First-principles data

When MoSeTe [Cm] is calculated with DFT (LDA), the electron effective mass m* is 0.57 m_e. When In3Ga3SbP5 [P31m] is calculated with DFT-PBEsol, the electron effective mass m* is 0.07 m_e. When Li4SrCaNb4O14 [Amm2] is calculated with DFT-PBEsol, the electron effective mass m* is 0.55 m_e. We ran GLLB-SC on Ga4TeSe3 [P2/m] (remark: doubtful) and found that its electron effective mass m* is 0.19 m_e. When KLuF4 [R-3m] is calculated with DFT-PBE, the electron effective mass m* is 0.54 m_e. When LiSiTaO5 [C2/c] is calculated with DFT-PBEsol, the electron effective mass m* is 1.09 m_e. When Cs2PdPt2S4 [C2/m] is calculated with DFT-PBEsol, the electron effective mass m* is 1.42 m_e. When MgGeCS [Pmm2] is calculated with DFT-r2SCAN, the electron effective mass m* is 0.38 m_e. We ran DFT-PBE on HfZr3Si2N8 [Pm] and found that its electron effective mass m* is 0.52 m_e. We ran LAK on Y4Ga3AlN8 [Pm] and found that its electron effective mass m* is 0.29 m_e. We ran GLLB-SC on a two-dimensional structure of 4H-GaSe (3 layers) and found that its electron effective mass m* is 0.15 m_e. When a two-dimensional structure of BN [P-6m2] (1 layer) is calculated with DFT (LDA), the electron effective mass m* is 0.89 m_e. We ran DFT-PBEsol on Cs2Pd2PtS4 [Fmmm] and found that its electron effective mass m* is 1.41 m_e. When Al5P4As [I-4] is calculated with revTPSS (remark: doubtful), the electron effective mass m* is 0.31 m_e. When Cs2Sn2Cl3Br3 [Amm2] is calculated with SCAN, the electron effective mass m* is 0.21 m_e. We ran optB86b-vdW on a two-dimensional structure of rucklidgeite (PbBi2Te4) (2 layers) and found that its electron effective mass m* is 0.09 m_e. When YTaO4 [P21] is calculated with RPBE, the electron effective mass m* is 1.55 m_e. When a sheet of HfTiS4 [P2/m] (2 layers) is calculated with DFT (LDA) (remark: doubtful: the gap is so narrow that the bands may be inverted), the electron effective mass m* is 0.39 m_e. We ran DFT-PBEsol on In5GaAl2P8 [Fmm2] and found that its electron effective mass m* is 0.11 m_e. We ran optB86b-vdW on Zn5S4Te [I-4m2] and found that its electron effective mass m* is 0.15 m_e. We ran DFT-PBEsol on Sn2Hf3GeSi2O16 [Pmm2] and found that its electron effective mass m* is 0.35 m_e. When ScCu3In2O6 [C2/m] is calculated with r²SCAN+rVV10, the electron effective mass m* is 0.62 m_e. When Na4Au2SbAs [Amm2] is calculated with revPBE+D3(BJ) (remark: doubtful: the gap is so narrow that the bands may be inverted), the electron effective mass m* is 0.24 m_e. We ran r²SCAN+rVV10 on Hf2ZrSnO8 [Pmmm] and found that its electron effective mass m* is 0.44 m_e. We ran DFT-r2SCAN on Mg2Cd2Zn3HgTe8 [Cm] and found that its electron effective mass m* is 0.12 m_e. We ran BLYP on Mg3ZnSi4N8 [P1] and found that its electron effective mass m* is 0.33 m_e. We ran DFT (LDA) on Mo3S4Se2 [Cm] (remark: doubtful) and found that its electron effective mass m* is 0.59 m_e. We ran DFT-PBE on Pb4SnSeTeS3 [Imm2] (remark: doubtful: the gap is so narrow that the bands may be inverted) and found that its electron effective mass m* is 0.15 m_e. We ran DFT-r2SCAN on Ca2MoWO8 [I-4] (remark: doubtful) and found that its electron effective mass m* is 4.75 m_e. We ran r²SCAN+D3(BJ) on a sheet of WMoS4 [Cm] (1 layer) and found that its electron effective mass m* is 0.38 m_e. When Mg4AsBrCl4 [Amm2] is calculated with DFT-PBEsol, the electron effective mass m* is 0.29 m_e. When Y2ScInN4 [Cm] is calculated with DFT-PBE, the electron effective mass m* is 0.38 m_e.